{"formula": "am-InGaZnO4", "case": "O atom (bonded to 1 In, 2 Ga and 1 Zn at 1.85 to 2.40 Å), defect-free, quenched sample 2", "xc": "HSE06 on r2SCAN geometries", "remark": "such values missed their lab check; a learned potential made the glass", "NQCC C_Q for ¹⁷O [MHz]": 3.79}
{"formula": "amorphous In-Ga-Zn oxide (In:Ga:Zn = 5:1:6)", "case": "In atom (with a share of the trapped electrons; neighbours O at 2.10, 2.10 and 2.13 Å; nearest metal Ga at 2.59 Å; 1.78 Å from the defect) at an O vacancy (charge 0; the missing O was bonded to 2 In and 1 Ga; nearest metals Ga at 1.5 Å, In at 1.8 Å, Zn at 3.2 Å, In at 3.3 Å and Zn at 3.4 Å)", "xc": "DFT-r2SCAN", "remark": "a learned potential made the glass; includes a lasting rearrangement of the glass", "defect-induced increase in the s-electron population of the atom's sphere": 0.11}